Simulation summary

Calculations on an Al atom (bonded to 4 O at 1.76 to 1.81 Å; 3.1 Å from the defect's centre; 1.2 Å into the amorphous Al2O3 from the interface) at an O vacancy (charge 0; 2.0 Å into the amorphous Al2O3 from the interface) in a stack of amorphous Al2O3 on an amorphous InGaZnO4 substrate with PBEsol ΔSCF on HSE06 geometries (remark: atoms' shifts narrowly missed their lab check; one small model of the interface; includes a wider rearrangement of the stack; the frozen core made Al's shifts 12% off in test molecules) yield a final-state (screening) part of the Al 2p shift (relative to the same atom without the defect) of -0.03 eV.

With PBEsol ΔSCF on HSE06 geometries, we obtain for an Al atom (bonded to 4 O at 1.75 to 1.81 Å; 2.1 Å from the defect's centre; 2.0 Å into the amorphous Al2O3 from the interface) at an O vacancy (charge +2; 1.2 Å into the amorphous Al2O3 from the interface) in a stack of amorphous Al2O3 on bixbyite In2O3(001) (remark: atoms' shifts narrowly missed their lab check; one small model of the interface; the frozen core made Al's shifts 12% off in test molecules) a final-state (screening) part of the Al 2p shift (relative to the same atom without the defect) of 0.04 eV.